Calculated properties

Formula & Case & Method & Remark & Result \\
\hline
bare Mo(110) & reaction Mo(CO)6 → Mo(CO)5* + CO* at a full inhibitor layer of pyridine (bound by pyridine → C5H4N* + ½ H2; 4.6 per nm²), less one molecule per cell,, 1.54 nm² cell & r²SCAN+rVV10 & - & Bader charge of the reacting C atom at the transition state -0.20 e \\
clean Ru(0001) & reaction RuCpEt(CO)2 → Ru(C5H5)Et(CO)* + CO* (RuCpEt(CO)2 = dicarbonyl(cyclopentadienyl)(ethyl)ruthenium) at a full inhibitor layer of bis(dimethylamino)dimethylsilane (bound by SiMe2(NMe2)2 → SiC6H17N2* + ½ H2; 1.9 per nm²), less one molecule per cell,, 1.57 nm² cell & r²SCAN+rVV10 & an unconfirmed saddle & Bader charge of the reacting C atom at the transition state 0.73 e \\
bare Cu(111) & reaction SiPh(OMe)3 → C9H13O3Si* + H* (by C-H scission; SiPh(OMe)3 = trimethoxy(phenyl)silane), 1.48 nm² cell & r²SCAN+rVV10 & - & Bader charge of the reacting C atom at the transition state 0.33 e; Bader charge of the reacting H atom at the transition state -0.10 e \\
clean W(110) & reaction Ru(tmm)(CO)3 → C7H5O3Ru* + H* (by C-H scission; Ru(tmm)(CO)3 = tricarbonyl(trimethylenemethane)ruthenium) at a full inhibitor layer of pyridine (bound by pyridine → C5H4N* + ½ H2; 4.7 per nm²), less one molecule per cell,, 1.48 nm² cell & r²SCAN+rVV10 & the inhibitors move aside, over an unknown barrier & Bader charge of the reacting C atom at the transition state -0.59 e; Bader charge of the reacting H atom at the transition state -0.19 e \\